{"compound": "beta-Si₃N₄", "system": "N self-interstitial, spin magnetic moments of 1 and 0 μB in charge states 0 and -1, respectively, metastable in charge state -1", "method": "HISS", "remark": "such barriers missed their lab check, and real ones can be far lower", "E_b,n (classical, CC diagram, q = 0 before capture) [eV]": 1.36, "activation barrier for capture of an electron at charge 0, Marcus model [eV]": 1.13, "hole capture barrier E_b (classical, CCD, initial charge state q = -1) [eV]": 1.32, "ΔE_b for h⁺ capture (Marcus), initial charge state -1 [eV]": 1.30}
{"compound": "AuCu3-type YSn₃", "space_group": "Pm3̄m", "method": "r²SCAN+SOC", "remark": "not checked against measurements", "Sharvin conductance per unit area through the (001) plane [×10¹⁵ S/m²]": 0.798, "Sharvin conductance per unit area through the (110) plane [×10¹⁵ S/m²]": 0.772, "Sharvin conductance per unit area through the (111) plane [×10¹⁵ S/m²]": 0.764, "orientation-averaged ballistic conductance per unit area [×10¹⁵ S/m²]": 0.783}
{"compound": "gas-phase dissociative electron attachment e⁻ + SeCl(NHMe) → SeCl + NHMe⁻", "method": "B2GP-PLYP-D3(BJ)//ωB97X-D3(BJ)", "remark": "not checked against measurements", "E_th (thermochemical, 0 K) [eV]": 2.12}
{"compound": "an adlayer of CoCp on Si-terminated CoSi2(111)", "system": "1.49 nm² cell", "method": "rev-vdW-DF2", "work function at an adsorbate density of 2.7 nm⁻² [eV]": 3.42, "adsorbate Bader charge, averaged over the adlayer, at 2.7 adsorbates/nm² [e]": 0.03, "work function at an adsorbate density of 3.4 nm⁻² [eV]": 4.17, "adsorbate Bader charge, averaged over the adlayer, at 3.4 adsorbates/nm² [e]": -0.12, "work function at an adsorbate density of 4.0 nm⁻² [eV]": 4.52, "adsorbate Bader charge, averaged over the adlayer, at 4.0 adsorbates/nm² [e]": -0.26}
{"compound": "BCl₃ adsorbate on the (0001) surface of α-quartz SiO₂ with a geminal silanol coverage of 9.7 per nm²", "system": "adsorbed without dissociation, 0.70/nm²", "method": "r²SCAN+rVV10", "length of the shortest adsorbate-to-surface B-O bond [Å]": 1.55, "d_min(H···Cl) for O-H···Cl hydrogen bonds donated by the surface [Å]": 2.18, "largest change in boron-chlorine bond length on adsorption [Å]": 0.115}
{"compound": "free-standing (001) slab of polar orthorhombic (Pca21) HfO₂ with 6 cation layers", "system": "polar direction [001], N substituting for lattice O (positive face) and adsorbed H⁺ (negative face), each at 1 per 26 Å² cell", "method": "r²SCAN+rVV10", "remark": "not checked against measurements", "tensile surface stress along the 5.01 Å in-plane lattice vector (compression negative) [N/m]": -0.08, "τ_⊥ (surface stress normal to the 5.01 Å cell edge, tension positive) [N/m]": -2.15, "absolute value of the shear surface stress τ_xy with x parallel to the 5.01 Å lattice vector [N/m]": 0.72}
{"compound": "dimerized Si(100) (2×1) with a monolayer of H, one on each dimer atom", "system": "Mo atom (in C10H24MoN3; bonded to 3 N, and to Si of the surface) of the adsorbed product of the step Si-H* + Mo(NtBu)2(NMe2)2 → Si-Mo(NtBu)2(NMe2)* + HNMe2, coverage 0.85 × 10¹⁴ cm⁻²", "method": "HSE06 ΔSCF on r²SCAN+rVV10 geometries", "remark": "its lab check passed, but had no case like this; its calibration, in a metal, may not carry over; the product may have lower forms; less sure for a transition metal in a compound", "E_B(Mo 3d5/2) (adsorbate-free surface E_vac = 0, calibrated to one experimental line) [eV]": 234.98}
{"compound": "the gas-phase protolysis MoOF4 + HI → MoOF3I + HF", "method": "ωB97M-V//ωB97X-D3(BJ)", "remark": "this method missed its lab check on activation energies; part of the path wasn't followed, so the barrier may be higher", "activation enthalpy at 298 K relative to the separated reactants on the singlet surface [kJ/mol]": 58.1}
{"compound": "cubic Al", "space_group": "Fm3̄m", "system": "Al-site Ru impurity at the edge dislocation (b = 1/2⟨110⟩), dislocation with b = 1/2⟨110⟩ lying along ⟨112⟩ in the (111) slip plane, defect–image distance 9.8 Å along the line", "method": "PBEsol", "remark": "the same calculation in r2SCAN missed its lab check", "segregation energy to the dislocation, sign chosen so that positive means attraction [eV]": 0.21}
{"compound": "gas-phase dissociative electron attachment e⁻ + GaMe(O2CH) → Ga(O2CH)⁻ (rearranged) + CH3", "method": "PBE0-D3(BJ)//ωB97X-D3(BJ)", "remark": "not checked against measurements", "E_th (thermochemical, 0 K) [eV]": 0.88}
{"compound": "an adlayer of OH on Si-terminated ZrSi2(021) (axes c < a < b)", "system": "0.92 nm² cell", "method": "RPBE//rev-vdW-DF2", "remark": "not checked against measurements; the surface itself rearranges; at best metastable in rev-vdW-DF2; lies above a mixture of thinner and denser layers in rev-vdW-DF2; may be far too high, as forms that rebuild the surface were set aside", "average formation energy per adsorbate at a coverage of 16.4 nm⁻², relative to gas-phase H₂O and H₂ [eV]": -0.55}
{"compound": "the gas-phase dissociation GaCl(OiPr)⁻ → GaCl⁻ + OiPr", "method": "ωB97M-V//ωB97X-D3(BJ)", "remark": "not checked against measurements", "ΔE_diss(0 K) [eV]": 4.06}
{"compound": "gas-phase dissociative ionization e⁻ + iPr → CMe2⁺ + H + 2 e⁻", "system": "parent molecule: isopropyl radical", "method": "B2GP-PLYP-D3(BJ)//ωB97X-D3(BJ)", "remark": "not checked against measurements", "E_th (thermochemical, 0 K) [eV]": 11.86}
{"compound": "tetragonal-phase (P4mm) PbTiO₃(001) with SrO-terminated SrRuO₃(001) top and bottom contacts shorted together", "system": "17 cation planes thick, ending in TiO2, cubic perovskite SrRuO3 strained to fit the film, abrupt single-domain model, with Zr in place of all the outermost cations at its top interface, polarized toward the top interface, planes counted from the interface that the polarization points away from", "method": "r²SCAN+rVV10", "remark": "not checked against measurements", "N(E_F) in cation plane 7 [per eV per cation]": 7.9e-07, "N(E_F) in cation plane 8 [per eV per cation]": 4e-07, "N(E_F) in cation plane 9 [per eV per cation]": 1.5e-07, "N(E_F) in cation plane 10 [per eV per cation]": 4.5e-08, "N(E_F) in cation plane 11 [per eV per cation]": 8.8e-07, "N(E_F) in cation plane 12 [per eV per cation]": 1.7e-07}
{"compound": "Ge-O bond breaking by H₃PO₄(aq) in GeO₂ modeled as a Ge(OH)₃-OGeH₃ cluster", "system": "3 additional explicit H₂O, etchant at 1 mol L⁻¹, associative reaction path", "method": "ωB97M-V/SMD//B3LYP-D4", "remark": "this method missed its lab check", "gas-phase ΔE_el part of the activation Gibbs energy at 25 °C [kJ/mol]": -151.7, "continuum solvation component of the Gibbs free energy barrier at 25 °C [kJ/mol]": 104.3, "ZPE contribution to ΔG‡ at 25 °C [kJ/mol]": 15.2, "ΔH_therm contribution to ΔG‡(25 °C) [kJ/mol]": -6.5, "contribution of the entropy of activation to ΔG‡ at 25 °C (−TΔS‡) [kJ/mol]": 73.0}
{"compound": "InGaZnO₄ (amorphous, low density, 4.75 g/cm³)", "system": "In atom (bonded to 5 O; 3.30 Å from the defect) at interstitial H (charge -1; as H on metal; nearest metals Ga at 1.5 Å and In at 3.3 Å)", "method": "LAK on r²SCAN geometries", "remark": "such values missed their lab check, which had only other elements; a learned potential made the glass; usually not the lowest form at this charge", "QCC C_Q for In-115 [MHz]": -182}